transition-state theory on optB88-vdW//r2SCAN+rVV10 gives the reaction HfCl4 → HfCl3* + Cl* at a full inhibitor layer of butanal (bound by butanal → C4H7O* + ½ H2; 3.8 per nm²), less one molecule per cell, on bare ruthenium(0001) (1.57 nm² surface unit cell, gas-phase pressure of 10 Pa) (remark: not checked against measurements; from a constrained structure, not a true saddle; the inhibitors move aside, over an unknown barrier; the product can fall back, so it assumes a further step that takes 1 s; with estimated vibrations) a log10 of the net rate per site in s⁻¹ at 150 °C, ignoring competing reactions of 4.1, a log10 of the net rate per site in s⁻¹ at 250 °C, ignoring competing reactions of 3.9 and a log10 of the net rate per site in s⁻¹ at 350 °C, ignoring competing reactions of 3.6. transition-state theory on optB88-vdW//r2SCAN+rVV10 gives the reaction Hf(NMe2)4 → HfC8H24N4(H)* (in which the surface's O-H bond parts, with what it took from the surface in brackets; Hf(NMe2)4 = tetrakis(dimethylamido)hafnium) at a full inhibitor layer of bis(dimethylamino)dimethylsilane (bound by SiMe2(NMe2)2 + H* → SiC4H12N* + C2H7N; 1.7 per nm²), less one molecule per cell, on amorphous HfO2 with 6.7 OH per nm² (1.19 nm² cell, gas at 10 Pa) (remark: not checked against measurements; one patch of a glass that a learned potential made; other bonds change too; the product can fall back, so it assumes a further step that takes 1 s; with estimated vibrations) a log10 of the net rate per site in s⁻¹ at 150 °C, ignoring competing reactions of 4.1, a log10 of the net rate per site in s⁻¹ at 250 °C, ignoring competing reactions of 4.1 and a log10 of the net rate per site in s⁻¹ at 350 °C, ignoring competing reactions of 3.9. transition-state theory on rev-vdW-DF2//r2SCAN+rVV10 predicts that the reaction [C6H4N3]* + MoO2Cl2 → Cl* + [C6H4N3]MoO2Cl* at a full inhibitor layer of benzotriazole (bound by benzotriazole → C6H4N3* + ½ H2; 5.0 per nm²), less one molecule per cell, on bare TiN(100) (1.78 nm² cell, gas at 10 Pa) (remark: not checked against measurements; an unconfirmed saddle; its electronic state is in doubt; the product can fall back, so it assumes a further step that takes 1 s; with estimated vibrations) has a log10 of the net rate per site in s⁻¹ at 250 °C, ignoring competing reactions of -17.4, a log10 of the net rate per site in s⁻¹ at 400 °C, ignoring competing reactions of -16.9 and a log10 of the net rate per site in s⁻¹ at 550 °C, ignoring competing reactions of -16.6. transition-state theory on ωB97M-V//r2SCAN+rVV10 predicts that the reaction N-H* + AlHMe2 → N-AlHMe* + CH4 (AlHMe2 = hydridodimethylaluminium) on amorphous Si3N4 with 4.3 NH2 and 4.3 NH per nm² (1.16 nm² cell, gas at 10 Pa) (remark: r2SCAN+rVV10 missed its lab check on sticking probabilities; a higher saddle may lie on the way; its edge-sharing tetrahedra may be unusually reactive; one patch of a glass that a learned potential made; the slab has a lower form; with estimated vibrations) has a log10 of the net rate per site in s⁻¹ at 150 °C, ignoring competing reactions of -2.3, a log10 of the net rate per site in s⁻¹ at 250 °C, ignoring competing reactions of 0.6, a log10 of the net rate per site in s⁻¹ at 350 °C, ignoring competing reactions of 2.2 and a log10 of the net rate per site in s⁻¹ at 450 °C, ignoring competing reactions of 1.9. transition-state theory on r2SCAN+rVV10 gives the reaction Ru(chd)(CO)3 → Ru(chd)(CO)2* + CO (Ru(chd)(CO)3 = tricarbonyl(1,3-cyclohexadiene)ruthenium) at a full inhibitor layer of butylphosphonic acid (bound by BuPO3H2 + OH* → PC4H10O3* + H2O; 3.4 per nm²) on a-SiO2 with a surface OH coverage of 4.1 per nm² (1.45 nm² surface unit cell, gas-phase pressure of 10 Pa) (remark: not checked against measurements; from a constrained structure, not a true saddle; one patch of a glass that a learned potential made; the final products' energy is unknown; the slab has a lower form; with estimated vibrations) a log10 of the net rate per site in s⁻¹ at 150 °C, ignoring competing reactions of -41.1, a log10 of the net rate per site in s⁻¹ at 250 °C, ignoring competing reactions of -33.3 and a log10 of the net rate per site in s⁻¹ at 350 °C, ignoring competing reactions of -28.0. transition-state theory on r2SCAN+rVV10 gives the reaction Hf(NMe2)4 → Hf(NMe2)3* + NMe2* (Hf(NMe2)4 = tetrakis(dimethylamido)hafnium) at a full inhibitor layer of iodoethane (bound by EtI → C2H5* + I*; 2.7 per nm²), less one molecule per cell, on bare copper(111) (1.48 nm² surface unit cell, gas-phase pressure of 10 Pa) (remark: not checked against measurements; the inhibitors move aside, over an unknown barrier; the product can fall back, so it assumes a further step that takes 1 s; with estimated vibrations) a log10 of the net rate per site in s⁻¹ at 150 °C, ignoring competing reactions of -18.9, a log10 of the net rate per site in s⁻¹ at 250 °C, ignoring competing reactions of -18.8 and a log10 of the net rate per site in s⁻¹ at 350 °C, ignoring competing reactions of -18.8. transition-state theory on rev-vdW-DF2//r2SCAN+rVV10 gives the reaction O-H* + MoO2Cl2 → O-MoO2Cl* + HCl at a full inhibitor layer of methanesulfonic acid (bound by MeSO3H + OH* → CH3SO3* + H2O; 3.6 per nm²) on a-Al2O3 with a surface OH coverage of 7.2 per nm² (1.11 nm² surface unit cell, gas-phase pressure of 10 Pa) (remark: not checked against measurements; one patch of a glass that a learned potential made; the slab has a lower form; with estimated vibrations) a log10 of the net rate per site in s⁻¹ at 250 °C, ignoring competing reactions of -12.7, a log10 of the net rate per site in s⁻¹ at 400 °C, ignoring competing reactions of -10.0 and a log10 of the net rate per site in s⁻¹ at 550 °C, ignoring competing reactions of -8.1. transition-state theory on optB88-vdW//r2SCAN+rVV10 predicts that the reaction [C5H7O2]* + Hf(NEtMe)4 → NEtMe* + [C5H7O2]Hf(NEtMe)3* (Hf(NEtMe)4 = tetrakis(ethylmethylamido)hafnium) at a full inhibitor layer of acetylacetone (enol) (bound by Hacac → C5H7O2* + ½ H2; 2.7 per nm²) on bare W(110) (1.48 nm² cell, gas at 10 Pa) (remark: not checked against measurements; from a constrained structure, not a true saddle; the final products' energy is unknown; with estimated vibrations) has a log10 of the net rate per site in s⁻¹ at 150 °C, ignoring competing reactions of -54.3, a log10 of the net rate per site in s⁻¹ at 250 °C, ignoring competing reactions of -45.3 and a log10 of the net rate per site in s⁻¹ at 350 °C, ignoring competing reactions of -39.2. transition-state theory on HSE06-D3(BJ)//r2SCAN+rVV10 gives the reaction [C2H3O2]H* + HfCl4 → [C2H3O2]HfCl3* + HCl at a full inhibitor layer of acetic acid (bound by AcOH + OH* → C2H3O2* + H2O; 3.9 per nm²) on a-Ta2O5 with a surface OH coverage of 4.7 per nm² (1.27 nm² surface unit cell, gas-phase pressure of 10 Pa) (remark: not checked against measurements; an unconfirmed saddle; one patch of a glass that a learned potential made; the slab has a lower form; with estimated vibrations) a log10 of the net rate per site in s⁻¹ at 150 °C, ignoring competing reactions of -4.3, a log10 of the net rate per site in s⁻¹ at 250 °C, ignoring competing reactions of -1.0 and a log10 of the net rate per site in s⁻¹ at 350 °C, ignoring competing reactions of 1.3. transition-state theory on optB88-vdW//r2SCAN+rVV10 gives the reaction [C6H6N]* + MoO2Cl2 → Cl* + [C6H6N]MoO2Cl at a full inhibitor layer of aniline (bound by aniline + OH* → C6H6N* + H2O; 2.7 per nm²), less one molecule per cell, on a-TiO2 with a surface OH coverage of 4.1 per nm² (1.46 nm² surface unit cell, gas-phase pressure of 10 Pa) (remark: not checked against measurements; a higher saddle may lie on the way; an unconfirmed saddle; one patch of a glass that a learned potential made; the separated products may be too high; with estimated vibrations) a log10 of the net rate per site in s⁻¹ at 250 °C, ignoring competing reactions of 4.2, a log10 of the net rate per site in s⁻¹ at 400 °C, ignoring competing reactions of 4.1 and a log10 of the net rate per site in s⁻¹ at 550 °C, ignoring competing reactions of 3.7. transition-state theory on ωB97M-V//r2SCAN+rVV10 predicts that the reaction Ru(tmm)(CO)2* + H2 → RuH(CO)2(tmm·H)* (and then RuC6H8O2 leaves to the gas) on AlN(0001), with NH2 on three in four of the top Al atoms and NH3 on the rest, carrying the product of Ru(tmm)(CO)3 → Ru(tmm)(CO)2* + CO (1.00 nm² surface unit cell, gas-phase pressure of 10 Pa) (remark: not checked against measurements; an upper limit; the polar slab has an unscreened field; the precursor's own reaction is doubtful; the saddle may be that of another motion) has a log10 of the net rate per site in s⁻¹ at 150 °C, ignoring competing reactions of -6.0, a log10 of the net rate per site in s⁻¹ at 250 °C, ignoring competing reactions of -4.1, a log10 of the net rate per site in s⁻¹ at 350 °C, ignoring competing reactions of -2.8 and a log10 of the net rate per site in s⁻¹ at 450 °C, ignoring competing reactions of -1.9. transition-state theory on r2SCAN+rVV10 gives the reaction MoOF4 → MoOF3* + F* at a full inhibitor layer of aniline (bound by aniline → C6H6N* + ½ H2; 2.6 per nm²), less one molecule per cell, on bare molybdenum(110) (1.54 nm² surface unit cell, gas-phase pressure of 10 Pa) (remark: not checked against measurements; from a constrained structure, not a true saddle; the product can fall back, so it assumes a further step that takes 1 s; with estimated vibrations) a log10 of the net rate per site in s⁻¹ at 250 °C, ignoring competing reactions of 1.8, a log10 of the net rate per site in s⁻¹ at 400 °C, ignoring competing reactions of 1.4 and a log10 of the net rate per site in s⁻¹ at 550 °C, ignoring competing reactions of 1.1. transition-state theory on r2SCAN+rVV10 predicts that the reaction O-H* + Ru(dmpd)2 → O-Ru(dmpd)* + Hdmpd (Ru(dmpd)2 = bis(2,4-dimethylpentadienyl)ruthenium) on Cu2O(100) with 5.6 bridging OH per nm² (a model of copper's native oxide) (1.43 nm² cell, gas at 10 Pa) (remark: this method missed its lab check on sticking probabilities; the saddle may be that of another motion) has a log10 of the net rate per site in s⁻¹ at 150 °C, ignoring competing reactions of -2.4, a log10 of the net rate per site in s⁻¹ at 250 °C, ignoring competing reactions of -2.1, a log10 of the net rate per site in s⁻¹ at 350 °C, ignoring competing reactions of -1.8 and a log10 of the net rate per site in s⁻¹ at 450 °C, ignoring competing reactions of -1.7.